Relaxed structures from a DFT study of interstitial H near the interface of ZrO2/SiO2 on Si(001)

They can include metastable forms and reference structures, such as a clean host or a free molecule. Learned potentials proposed many of the starting structures, and made any amorphous part.

A periodic cell (H4O130Si122Zr33), relaxed in r2SCAN:
289
Lattice="10.8885 0 0 0 10.8885 0 1.0815 -0.3679 38.1182" pbc="T T T"
O 3.178 8.342 0.043
O 8.46 8.108 0.235
O 2.92 2.747 0.268
Si 4.131 3.855 0.33
Si 9.584 9.282 0.28
Si 7.757 1.827 0.542
Si 7.341 6.964 0.518
Si 2.136 7.151 0.466
Si 4.306 9.414 0.543
Si 9.412 3.595 0.57
Si 1.871 1.598 0.743
Si 5.846 2.766 1.609
Si 0.374 8.211 1.617
Si 3.155 5.494 1.746
Si 8.619 0.028 1.752
Si 8.498 5.38 1.787
Si 5.811 8.173 1.823
Si 3.106 0.006 1.885
Si 0.242 2.735 1.908
Si 9.931 6.804 3.035
Si 4.521 1.422 3.099
Si 7.093 4.093 3.141
Si 1.712 4.157 3.103
Si 1.666 9.521 3.129
Si 7.19 9.579 3.109
Si 4.479 6.796 3.181
Si 9.91 1.285 3.254
Si 3.088 2.759 4.434
Si 8.552 8.164 4.421
Si 5.813 0.023 4.484
Si 8.476 2.704 4.482
Si 5.802 5.445 4.548
Si 0.351 5.482 4.477
Si 3.05 8.16 4.471
Si 0.388 -0.036 4.576
Si 1.75 1.389 5.844
Si 9.859 4.091 5.815
Si 1.696 6.823 5.849
Si 7.187 6.83 5.84
Si 4.417 9.542 5.825
Si 7.138 1.369 5.866
Si 4.401 4.094 5.856
Si 9.868 9.496 5.86
Si 3.073 0.015 7.215
Si 8.5 -0.009 7.188
Si 0.337 2.731 7.182
Si 5.76 2.726 7.198
Si 8.512 5.444 7.207
Si 3.042 5.463 7.198
Si 0.329 8.148 7.22
Si 5.786 8.178 7.187
Si 9.845 1.361 8.54
Si 1.678 4.111 8.547
Si 4.426 1.379 8.579
Si 7.113 4.084 8.552
Si 4.411 6.81 8.553
Si 9.853 6.803 8.588
Si 1.683 9.526 8.553
Si 7.142 9.541 8.557
Si 5.797 0.017 9.917
Si 11.168 -0.031 9.893
Si 8.451 2.7 9.904
Si 3.056 2.773 9.895
Si 0.311 5.434 9.934
Si 5.754 5.437 9.921
Si 3.053 8.175 9.913
Si 8.47 8.167 9.932
Si 1.661 1.376 11.138
Si 9.776 4.082 11.247
Si 4.447 9.539 11.248
Si 7.119 1.353 11.338
Si 4.411 4.097 11.33
Si 1.676 6.813 11.267
Si 7.085 6.813 11.28
Si 9.8 9.528 11.323
Si 3.062 0.081 12.466
Si 11.138 2.646 12.485
Si 8.426 5.452 12.633
Si 11.192 8.154 12.634
Si 8.407 -0.051 12.747
Si 5.762 2.715 12.717
Si 3.043 5.502 12.656
Si 5.758 8.177 12.676
Si 1.596 4.035 13.762
Si 1.746 9.598 13.788
Si 4.359 1.309 14.008
Si 9.848 1.321 13.978
Si 9.806 6.806 13.998
Si 7.084 4.119 14.083
Si 4.319 6.923 14.085
Si 7.062 9.477 14.203
Si 2.673 2.503 15.12
Si 11.006 5.169 15.141
Si 0.612 0.162 15.196
Si 8.785 2.958 15.25
Si 3.333 8.762 15.284
Si 5.16 10.387 15.312
Si 5.894 5.761 15.353
Si 8.284 7.841 15.501
O 1.63 1.358 15.649
O 9.915 4.061 15.735
O 7.109 6.751 15.815
H 0.915 5.79 16.221
O 3.045 3.335 16.46
O 8.2 2.184 16.564
O 11.225 10.209 16.576
H 5.452 -0.08 16.712
O 5.097 5.42 16.733
O 2.518 8.621 16.732
O 8.937 8.133 16.978
Si 1.3 9.334 17.57
O 6.454 3.568 17.874
Si 7.833 2.733 18.048
Si 2.559 3.387 18.006
O 10.013 5.922 17.988
O 1.038 3.988 18.123
Si 5.283 4.654 18.139
Si 9.784 7.511 18.229
O 11.237 8.228 18.266
O 9.188 3.497 18.547
O 2.629 1.905 18.614
O 3.801 4.218 18.665
Si 10.469 4.517 18.681
O 1.968 10.258 18.711
O 7.391 1.541 19.015
O 5.898 5.581 19.309
Si 2.018 0.754 19.556
O 8.97 7.744 19.633
O 11.392 1.239 19.906
O 6.559 10.117 19.991
O 10.673 4.795 20.249
Si 7.46 0.563 20.291
O 9.053 0.253 20.457
Si 6.276 5.209 20.842
O 2.883 0.568 20.898
Si 10.319 1.026 21.078
O 7.724 4.565 21.118
Si 9.11 8.015 21.235
Zr 5.859 8.844 21.33
O 5.181 4.165 21.462
O 6.239 6.68 21.536
O 10.279 8.988 21.584
O 7.006 1.215 21.688
O 3.152 5.755 21.717
Zr 9.628 4.476 21.847
O 9.938 2.418 21.885
O 4.009 8.241 21.918
O 7.753 8.601 22.018
O 9.236 6.618 22.099
O 2.749 3.14 22.178
Si 3.79 4.359 22.237
O 1.421 7.664 22.209
O 10.979 0.301 22.372
Si 2.897 7.178 22.426
O 5.237 10.33 22.606
Zr 3.065 1.038 22.823
O 11.191 4.819 23.184
Zr 11.462 9.231 23.168
O 2.464 9.956 23.342
Zr 7.463 6.649 23.354
Zr 6.483 0.878 23.592
O 4.805 1.996 23.641
O 1.508 1.817 23.812
O 3.745 4.576 23.896
O 6.342 5.029 23.892
Zr 10.322 1.549 24.014
O 8.302 2.031 24.05
O 8.743 4.892 23.961
O 3.224 7.193 24.095
O 5.765 7.644 24.076
Zr 1.735 3.836 24.224
Zr 4.322 9.211 24.183
O 11.352 7.847 24.739
Zr 10.308 6.053 24.775
O 8.601 7.496 24.802
O 10.484 10.609 24.79
O 6.116 10.169 24.936
O 3.617 0.351 25.118
Zr 7.408 3.653 25.101
Zr 4.893 5.957 25.062
O 10.863 3.088 25.313
O 1.255 5.483 25.536
O 6.478 1.699 25.625
Zr 4.421 2.245 25.802
O 2.592 3.041 25.988
O 5.473 4.041 26.028
Zr 2.029 7.31 26.111
O 3.598 8.774 26.085
O 6.555 6.304 26.378
O 3.648 6.038 26.639
O 9.626 6.016 26.634
O 8.431 9.814 26.568
Zr 6.646 -0.192 26.846
Zr 8.14 7.637 26.814
O 1.309 0.789 26.892
O 1.161 9.141 26.942
Zr 10.361 10.415 26.869
O 7.864 3.801 27.013
Zr 2.884 10.49 26.952
O 9.767 1.467 27.139
Zr 0.815 2.749 27.245
O 4.561 0.919 27.447
O 6.328 8.843 27.647
Zr 6.331 4.947 27.97
O 9.851 8.025 28.013
O 1.741 6.881 28.167
O 7.113 1.145 28.32
O 10.271 3.953 28.256
O 2.113 3.826 28.433
Zr 8.743 2.538 28.501
O 4.731 3.672 28.556
O 7.868 6.263 28.581
Zr 3.209 5.517 28.72
Zr 9.812 5.927 28.786
O 2.693 9.678 28.912
O 5.097 6.398 28.987
O 10.486 10.362 28.989
Zr 11.611 8.561 29.062
Zr 5.426 1.906 29.328
O 11.717 1.867 29.401
O 7.093 3.462 29.517
Zr 5.676 8.347 29.514
O 5.255 10.467 29.803
O 3.569 1.499 30.092
O 10.888 7.039 30.203
Zr 2.201 3.034 30.345
O 9.143 1.947 30.407
O 7.327 8.315 30.48
O 9.241 4.813 30.633
O 2.743 5.089 30.591
Zr 3.43 10.314 30.625
Zr 10.771 0.565 30.674
O 4.235 8.411 31.009
O 0.957 9.415 30.973
O 5.625 2.616 31.436
Zr 7.701 3.282 31.54
O 11.561 3.72 31.52
Si 10.269 4.627 31.839
O 1.725 0.954 31.893
Si 7.627 8.494 32.057
O 9.76 0.061 32.325
O 6.973 4.99 32.289
Zr 11.086 7.962 32.266
O 3.237 3.374 32.382
O 9.097 7.984 32.355
O 7.312 10.019 32.479
O 10.902 5.871 32.645
O 2.173 7.055 32.579
Si 4.626 2.637 32.718
O 7.683 1.716 32.788
O 3.047 9.825 32.814
O 9.37 3.783 32.949
O 6.468 7.653 32.864
Si 8.329 0.266 33.031
O 4.141 1.113 33.041
Zr 2.012 4.96 32.976
Si 2.644 0.462 33.124
Zr 3.885 7.835 33.075
O 4.73 6.002 33.243
Si 6.344 6.05 33.294
O 5.284 3.254 34.089
O 11.15 8.781 34.107
O 11.63 3.761 34.207
Si 10.074 3.691 34.482
O 8.43 0.047 34.655
O 2.096 0.686 34.669
O 7.095 5.995 34.741
O 2.692 5.327 34.757
O 3.366 7.85 35.056
O 9.609 2.32 35.192
O 9.414 4.886 35.349
O 9.257 7.51 35.469
Si 10.761 8.165 35.535
Si 8.44 1.309 35.643
Si 5.571 2.724 35.585
Si 8.429 6.128 35.65
O 6.993 2.038 35.671
Si 2.506 6.616 35.689
O 4.398 1.548 35.819
Si 2.946 1.007 35.947
O 11.814 6.977 35.859
O 5.444 3.763 36.823
O 10.898 9.232 36.8
O 8.684 0.819 37.156
O 7.905 6.034 37.196
O 2.906 6.081 37.171
H 10.986 3.573 37.328
O 2.347 0.678 37.351
H 6.005 9.695 37.471

A periodic cell (H9O260Si244Zr66, charge +1), relaxed in HSE06:
579
Lattice="10.8885 10.8885 0 -10.8885 10.8885 0 1.0815 -0.3679 38.1182" pbc="T T T"
O 2.871 13.599 0.147
O -2.566 8.1 0.222
O -8.03 13.604 0.163
O -2.557 18.982 0.223
Si -1.427 9.257 0.288
Si -6.857 14.73 0.304
Si 4.043 14.726 0.32
Si -1.421 20.139 0.299
Si 1.597 1.721 0.434
Si 2.005 7.046 0.392
Si 2.009 17.941 0.446
Si -3.687 6.965 0.518
Si -6.782 9.383 0.464
Si 4.111 9.375 0.453
Si 1.62 12.597 0.451
Si -3.681 17.85 0.525
Si -1.711 3.565 0.641
Si -3.385 12.673 0.6
Si 7.507 12.675 0.596
Si -1.71 14.449 0.648
Si 0.245 8.14 1.569
Si -8.062 10.939 1.649
Si 0.241 19.032 1.598
Si 3.024 5.451 1.735
Si -2.409 10.893 1.738
Si 2.841 10.926 1.658
Si 8.48 10.894 1.738
Si -5.218 13.662 1.682
Si 5.679 13.656 1.692
Si -2.579 5.378 1.823
Si -5.25 8.184 1.776
Si 5.638 8.181 1.775
Si -2.577 16.263 1.831
Si 3.033 16.329 1.756
Si 0.104 2.753 1.873
Si 0.111 13.635 1.872
Si -1.102 6.787 3.019
Si -9.356 9.534 3.035
Si 1.527 9.523 3.026
Si -6.617 12.262 3.006
Si 4.275 12.259 3.012
Si -1.105 17.67 3.034
Si 1.56 4.15 3.089
Si 4.34 6.788 3.148
Si -3.854 9.563 3.077
Si 7.035 9.561 3.074
Si 1.559 15.031 3.099
Si -1.104 1.284 3.212
Si -3.961 4.103 3.186
Si -6.542 6.793 3.158
Si -1.102 12.17 3.212
Si -3.966 14.986 3.184
Si -7.975 8.183 4.415
Si -2.482 8.157 4.397
Si 2.913 8.18 4.41
Si -5.259 10.91 4.41
Si 5.634 10.907 4.414
Si -7.961 13.623 4.403
Si 2.93 13.618 4.41
Si -2.485 19.046 4.402
Si -2.537 2.7 4.46
Si 0.213 5.481 4.463
Si -10.635 10.833 4.525
Si 0.256 10.828 4.521
Si -2.537 13.587 4.458
Si 0.214 16.366 4.471
Si -5.244 5.458 4.566
Si -5.247 16.347 4.561
Si -1.155 4.085 5.797
Si 4.251 4.074 5.83
Si -3.83 6.829 5.831
Si 1.567 6.837 5.804
Si -6.601 9.538 5.788
Si -1.152 9.489 5.822
Si 4.285 9.535 5.786
Si -3.905 12.245 5.804
Si 6.984 12.246 5.807
Si -9.283 12.256 5.814
Si 1.605 12.25 5.815
Si -1.158 14.97 5.8
Si 4.252 14.962 5.833
Si -3.835 17.715 5.83
Si 1.569 17.726 5.808
Si -1.152 20.379 5.824
Si -2.525 10.879 7.139
Si 8.363 10.88 7.142
Si 0.213 2.723 7.159
Si -2.495 5.442 7.19
Si 2.909 5.466 7.162
Si -5.226 8.185 7.165
Si 0.207 8.151 7.191
Si 5.66 8.184 7.165
Si -7.937 10.901 7.186
Si 2.952 10.898 7.187
Si -5.251 13.611 7.165
Si 0.213 13.609 7.159
Si 5.639 13.61 7.168
Si -2.497 16.33 7.19
Si 2.911 16.354 7.164
Si 0.207 19.04 7.193
Si -1.172 1.357 8.502
Si -3.888 4.076 8.525
Si 1.56 4.11 8.517
Si -6.593 6.805 8.518
Si 4.293 6.804 8.517
Si -9.317 9.524 8.525
Si -3.861 9.541 8.529
Si 1.571 9.522 8.525
Si 7.026 9.541 8.529
Si -1.173 12.244 8.502
Si -3.89 14.964 8.524
Si 1.56 14.997 8.517
Si -1.144 6.801 8.563
Si -6.574 12.261 8.55
Si 4.314 12.26 8.551
Si -1.145 17.689 8.563
Si 2.953 2.779 9.864
Si -5.24 5.441 9.889
Si 0.21 5.437 9.914
Si 5.647 5.441 9.888
Si -7.936 8.176 9.886
Si -2.522 8.172 9.906
Si 2.952 8.175 9.887
Si 8.366 8.172 9.905
Si -5.194 10.907 9.898
Si 0.168 10.863 9.855
Si 5.694 10.906 9.899
Si 11.057 10.864 9.855
Si -2.541 13.591 9.882
Si 8.349 13.591 9.883
Si 2.952 13.667 9.865
Si 0.21 16.325 9.914
Si 1.561 1.374 11.1
Si 1.56 12.262 11.1
Si -1.203 4.081 11.225
Si -3.901 6.811 11.247
Si 1.585 6.816 11.247
Si 6.987 6.811 11.247
Si -6.532 9.528 11.227
Si 4.356 9.528 11.228
Si -1.203 14.969 11.225
Si 1.585 17.705 11.246
Si 4.315 4.101 11.299
Si -1.183 9.534 11.292
Si 9.705 9.534 11.291
Si -3.862 12.242 11.315
Si 7.026 12.242 11.316
Si 4.315 14.989 11.299
Si -7.921 10.97 12.429
Si 2.967 10.97 12.429
Si 0.173 2.65 12.462
Si 0.173 13.538 12.462
Si -2.551 5.459 12.603
Si 2.965 5.512 12.636
Si 0.219 8.169 12.606
Si -2.551 16.348 12.602
Si 2.965 16.401 12.635
Si 0.219 19.058 12.605
Si -5.206 8.174 12.663
Si 5.682 8.174 12.664
Si -2.558 10.846 12.726
Si 8.331 10.845 12.726
Si -5.212 13.615 12.687
Si 5.676 13.615 12.687
Si 1.53 4.04 13.736
Si 1.53 14.928 13.736
Si -9.221 9.601 13.77
Si 1.667 9.601 13.77
Si -1.16 6.815 13.959
Si -6.612 12.2 13.956
Si -1.105 12.208 13.957
Si 4.276 12.201 13.956
Si 9.784 12.208 13.957
Si -1.16 17.703 13.958
Si -6.635 6.917 14.081
Si 4.253 6.916 14.082
Si -3.877 15.008 14.054
Si 7.012 15.008 14.055
Si -3.884 9.475 14.18
Si 7.005 9.475 14.18
Si 2.62 2.517 15.099
Si 0.042 5.176 15.093
Si 2.62 13.406 15.098
Si 0.042 16.065 15.092
Si 0.562 0.183 15.188
Si -2.165 2.965 15.22
Si -7.61 8.775 15.244
Si 3.28 8.776 15.244
Si 0.563 11.072 15.188
Si -2.166 13.855 15.219
Si -5.032 5.764 15.35
Si -5.791 10.4 15.256
Si 5.098 10.4 15.255
Si 5.857 5.763 15.351
Si -2.646 7.843 15.5
Si 8.243 7.843 15.501
O 1.562 1.393 15.631
O 1.562 12.282 15.63
O -1.051 4.082 15.696
O -1.051 14.971 15.695
O -3.824 6.763 15.8
O 7.065 6.763 15.8
H 0.824 5.8 16.183
H 0.824 16.688 16.183
O 3.042 3.326 16.443
O 3.042 14.215 16.443
O 0.322 10.252 16.591
O -2.72 13.096 16.558
O 8.172 13.093 16.558
O 0.321 21.139 16.59
O 2.501 8.661 16.715
H -5.513 10.827 16.657
H 5.377 10.827 16.656
O 2.498 19.547 16.715
O 5.139 5.394 16.766
O 5.135 16.286 16.764
O -1.978 8.1 16.99
O -1.979 18.987 16.991
Si 1.296 9.37 17.561
Si 1.294 20.258 17.561
Si 2.583 3.395 17.99
O -0.847 5.938 18.043
Si 2.584 14.283 17.99
O -4.413 14.431 17.977
O 6.476 14.433 17.967
O -0.845 16.826 18.045
O 1.07 4.006 18.122
Si -3.018 13.618 18.057
Si 7.869 13.618 18.055
O 1.071 14.895 18.125
Si 5.317 4.648 18.176
Si -1.093 7.527 18.234
Si 5.317 15.537 18.172
Si -1.095 18.415 18.236
O 0.345 8.262 18.253
O 0.342 19.153 18.256
O -1.662 3.501 18.533
O -1.66 14.389 18.533
O -8.242 12.805 18.614
O 2.648 12.805 18.614
O 3.825 4.212 18.668
Si -0.385 4.517 18.684
O -8.915 10.271 18.721
O 1.973 10.27 18.723
O 3.826 15.1 18.667
Si -0.384 15.405 18.686
O -3.385 12.403 19.032
O 7.496 12.407 19.033
O -4.955 5.573 19.354
O 5.93 5.574 19.357
Si -8.834 11.654 19.556
Si 2.056 11.654 19.557
O -1.853 7.775 19.676
O -1.858 18.66 19.678
O 0.551 1.25 19.951
O -4.238 10.116 20.05
O 0.553 12.139 19.951
O 6.646 10.117 20.05
O -0.175 4.746 20.264
Si -3.352 11.462 20.327
Si 7.533 11.463 20.327
O -0.176 15.635 20.266
O -1.77 11.143 20.556
O 9.115 11.144 20.55
Si -4.521 5.207 20.871
O -7.959 11.489 20.903
O 2.931 11.489 20.904
Si -4.52 16.095 20.873
Si -0.497 1.03 21.133
Si -0.493 11.919 21.136
O -3.073 4.57 21.163
O -3.072 15.456 21.16
Si -1.685 8.011 21.274
Si -1.69 18.896 21.277
Zr -4.912 8.822 21.358
Zr 5.976 8.822 21.359
O -5.608 15.059 21.517
O 5.278 15.06 21.513
O -4.544 6.673 21.578
O 6.346 6.672 21.583
O -0.521 8.968 21.677
O -3.829 12.13 21.712
O 7.058 12.131 21.713
O -0.523 19.853 21.674
O 3.255 5.778 21.767
O 3.253 16.667 21.763
Zr -1.169 4.478 21.877
Zr -1.171 15.368 21.879
O -0.855 2.418 21.958
O -6.751 8.252 21.984
O 4.139 8.251 21.991
O -0.853 13.306 21.961
O -1.56 6.605 22.129
O -3.039 8.579 22.075
O 7.847 8.581 22.078
O -1.567 17.492 22.134
O 2.85 3.171 22.238
O 2.845 14.06 22.236
Si 3.894 4.384 22.28
O 1.548 7.698 22.261
Si 3.891 15.272 22.275
O 1.546 18.587 22.257
O 0.174 0.296 22.418
O 0.183 11.188 22.42
Si 3.016 7.198 22.481
Si 3.015 18.088 22.475
O -5.499 10.289 22.658
O 5.392 10.287 22.662
Zr -7.757 11.938 22.814
Zr 3.128 11.937 22.816
O 0.39 4.811 23.233
Zr 0.693 9.241 23.214
O 0.39 15.7 23.236
Zr 0.69 20.131 23.209
Zr -3.309 6.645 23.391
O -8.301 9.98 23.37
O 2.589 9.981 23.374
Zr -3.315 17.533 23.401
Zr -4.311 11.764 23.605
Zr 6.576 11.764 23.606
O -6.017 12.831 23.673
O 4.868 12.83 23.67
O 1.605 1.833 23.82
O 1.608 12.725 23.83
O 3.857 4.602 23.936
O -4.421 5.032 23.938
O 3.858 15.492 23.931
O -4.423 15.92 23.946
Zr -0.455 1.56 24.042
O -2.037 4.892 24.02
Zr -0.454 12.449 24.042
O -2.038 15.777 24.024
O 3.341 7.216 24.148
O -5.005 7.625 24.142
O -2.476 12.902 24.098
O 8.412 12.902 24.097
O 3.341 18.106 24.143
Zr 1.851 3.844 24.249
O 5.882 7.624 24.153
Zr -6.451 9.218 24.224
Zr 4.439 9.214 24.229
Zr 1.852 14.736 24.25
Zr -0.468 6.042 24.821
O 0.569 7.851 24.782
O -0.251 10.642 24.846
O 10.639 10.642 24.847
Zr -0.472 16.927 24.826
O 0.567 18.739 24.778
O -2.173 7.458 24.867
O -2.172 18.341 24.876
O -4.658 10.172 24.983
O 6.233 10.173 24.988
Zr 5.029 5.943 25.105
Zr -3.377 14.524 25.141
Zr 7.513 14.524 25.138
Zr 5.039 16.834 25.088
O -7.176 11.21 25.204
O 3.714 11.215 25.208
O 0.112 3.083 25.355
O 0.11 13.978 25.356
O 1.371 5.495 25.556
O -4.314 12.587 25.624
O 6.571 12.59 25.622
O 1.373 16.387 25.556
Zr -6.356 13.092 25.819
Zr 4.532 13.092 25.818
O 2.712 3.033 25.993
O 2.711 13.933 26.005
Zr 2.137 7.325 26.134
O -7.183 8.769 26.136
O 3.706 8.773 26.139
O -5.299 14.913 26.063
O 5.592 14.918 26.058
Zr 2.13 18.223 26.12
O -4.194 6.289 26.456
O 6.699 6.283 26.46
O 3.749 6.038 26.64
O -2.284 9.779 26.628
O 8.612 9.772 26.636
O 3.748 16.92 26.624
O -1.113 6.017 26.702
O -1.105 16.902 26.711
Zr -2.586 7.596 26.875
Zr 8.305 7.587 26.885
Zr -0.365 10.435 26.91
Zr 10.527 10.441 26.91
Zr -4.077 10.672 26.857
Zr 6.817 10.66 26.862
O 1.479 0.795 27.01
O -2.898 3.76 27.042
O 1.283 9.143 27.011
Zr -7.853 10.475 27.033
Zr 3.032 10.475 27.035
O 1.475 11.687 27.006
O -2.898 14.646 27.043
O 1.283 20.028 27.011
O -0.95 1.476 27.171
O -0.948 12.365 27.168
Zr 0.933 13.628 27.245
Zr 0.942 2.74 27.253
O -6.173 11.793 27.469
O 4.713 11.803 27.474
O 6.499 8.844 27.698
O -4.399 8.854 27.697
Zr -4.379 4.922 28.013
Zr -4.387 15.809 28.019
O -0.91 7.955 28.131
O 1.887 6.879 28.19
O 1.9 17.765 28.181
O -0.905 18.83 28.153
O -0.495 3.939 28.328
O -3.626 12.036 28.311
O 7.267 12.038 28.303
O -0.496 14.82 28.34
O 2.253 3.77 28.451
Zr -2.001 13.385 28.54
Zr 8.895 13.392 28.541
O 2.239 14.666 28.472
Zr 3.356 5.481 28.637
O -5.973 14.566 28.607
O 4.909 14.573 28.6
Zr 3.37 16.365 28.573
O -2.86 6.191 28.674
O -2.855 17.074 28.679
Zr -0.926 5.89 28.871
Zr -0.925 16.772 28.886
O -5.697 6.409 28.975
O 5.206 6.4 28.985
O -8.086 9.68 29.023
O 2.794 9.686 29.021
O -0.271 10.346 29.018
O 10.628 10.343 29.018
Zr 0.831 8.529 29.126
Zr 0.838 19.415 29.125
Zr -5.288 12.778 29.349
Zr 5.611 12.775 29.34
O 0.883 1.892 29.537
Zr -5.116 8.345 29.529
Zr 5.789 8.329 29.539
O 0.901 12.758 29.538
O 7.296 14.35 29.56
O -3.584 14.358 29.564
O -5.491 10.496 29.817
O 5.412 10.493 29.805
O -7.166 12.406 30.036
O 3.739 12.396 30.049
O 0.149 6.972 30.26
Zr 2.345 13.823 30.343
O 0.181 17.85 30.274
Zr 2.339 2.978 30.358
O 9.235 12.749 30.435
O -1.637 12.759 30.435
O 2.859 5.116 30.519
O 2.896 16.041 30.518
O -3.521 8.231 30.551
O 7.391 8.222 30.553
Zr -7.29 10.379 30.677
Zr 3.619 10.35 30.672
Zr 10.878 11.385 30.748
Zr -0.011 11.368 30.756
O -1.34 4.634 30.937
O 0.92 9.375 31.047
O -1.327 15.548 30.962
O 0.927 20.263 31.047
O -6.451 8.493 31.088
O 4.444 8.485 31.067
O -5.037 13.388 31.419
O 5.844 13.4 31.422
Zr -2.966 14.145 31.564
Zr 7.922 14.14 31.567
O 1.95 0.869 31.777
O 1.95 11.775 31.789
O 1.091 14.614 31.818
O 1.065 3.691 31.857
Si -3.187 8.431 32.116
Si 7.709 8.419 32.121
O 3.526 3.412 32.218
Si -0.304 4.501 32.156
O 3.525 14.314 32.244
Si -0.28 15.404 32.167
O -3.823 4.943 32.266
Zr 0.266 7.895 32.325
O -3.807 15.827 32.276
Zr 0.264 18.806 32.322
O 2.42 7.228 32.437
O -1.728 7.875 32.378
O -1.713 18.753 32.38
O -3.445 9.973 32.505
O 7.458 9.962 32.504
O -1.021 10.971 32.454
O 9.871 10.98 32.454
Zr 2.558 16.142 32.468
O 2.437 18.145 32.472
Zr 2.521 5.196 32.641
Si -6.055 13.503 32.688
Si 4.838 13.511 32.694
O 0.345 5.835 32.778
O -3.05 12.619 32.811
O 7.818 12.609 32.806
O 0.413 16.724 32.798
O -4.385 7.606 32.943
O -7.678 9.862 32.891
O 3.225 9.866 32.868
O 6.529 7.595 32.951
Zr -6.766 8.015 33.135
Si -2.485 11.147 33.111
Si 8.404 11.145 33.108
O -6.64 12.03 33.063
O 4.253 12.049 33.099
O 4.731 16.856 33.145
O 4.75 5.962 33.16
Zr 4.073 7.97 33.16
Si -8.147 11.39 33.167
Si 2.756 11.385 33.162
O -1.099 3.605 33.285
Si 6.394 5.949 33.295
Si -4.503 5.953 33.286
O -1.048 14.496 33.299
O -5.461 14.203 34.036
O 0.285 8.721 34.127
O 5.423 14.219 34.05
O 0.276 19.636 34.126
O 1.918 0.801 34.487
O 1.957 11.676 34.505
O 2.429 5.232 34.597
O -3.704 5.854 34.701
O -2.631 10.969 34.732
O 8.249 10.97 34.731
O 2.523 16.079 34.696
O -3.684 16.728 34.706
Si -0.9 3.443 34.94
O 3.41 7.634 35.005
Si -0.886 14.332 34.951
O 3.447 18.533 35.013
H 2.877 15.284 35.133
O 0.619 2.884 35.297
O 0.646 13.779 35.311
O -1.636 7.463 35.441
O 8.786 13.399 35.448
O -1.627 18.347 35.446
O 3.485 2.534 35.525
O -1.267 4.91 35.498
O -2.073 13.389 35.454
O 3.436 13.561 35.52
O -1.244 15.8 35.51
Si 1.957 1.95 35.642
Si 2.437 6.472 35.634
Si -0.145 8.141 35.565
Si -5.778 13.683 35.565
Si 5.121 13.692 35.576
Si -0.15 19.041 35.554
Si -2.41 6.062 35.68
O -4.678 12.469 35.702
O 6.187 12.46 35.709
Si 1.953 12.814 35.657
Si -2.402 16.943 35.687
Si 2.475 17.448 35.693
Si -3.07 12.138 35.758
Si 7.81 12.138 35.755
O 0.942 17.873 35.846
O 0.931 6.992 35.917
O -0.091 9.215 36.809
O -5.454 14.676 36.818
O 5.432 14.688 36.824
O -0.062 20.081 36.818
O 1.881 1.241 37.096
O 2.865 5.906 37.093
O 1.924 12.1 37.099
O 2.855 16.816 37.124
O -3.039 6.003 37.173
O -3.027 16.885 37.18
O -2.735 11.683 37.258
O 8.139 11.685 37.257
H -0.16 3.619 37.425
H -5.062 9.578 37.362
H 5.836 9.585 37.361
H -0.16 14.508 37.433
O -6.788 7.881 38.107
O 4.104 7.883 38.091
